Calculated properties

Crystal & Symmetry & Case & Functional & Remark & Result \\
\hline
MnFe4 & Fmmm & (115) slab & r2SCAN & - & γ_surf 2.21 J/m2 \\
K2TeI6 & P21/c & (011) slab & r²SCAN+rVV10 & - & γ_surf 0.16 J/m2 \\
MgNb4O10 & P1 & - & r2SCAN & - & magnetization M 0.00 μB per atom \\
GaSiO3 & P1 & no spin & r2SCAN & - & computed energy band gap 3.98 eV \\
Al2SiTe & I-42d & (101) slab & r²SCAN+rVV10 & may be polar & γ_surf 0.94 J/m2 \\
ZrTi3 & P63/mmc & (21-30) surface & r2SCAN & - & WF 3.42 eV \\
CsMgH3 & Pmmn & - & HSE06 & - & computed smallest direct gap 4.01 eV \\
Tl2HgSiTe4 & I-42m & - & r²SCAN+rVV10 & - & magnetization M 0.00 μB per atom \\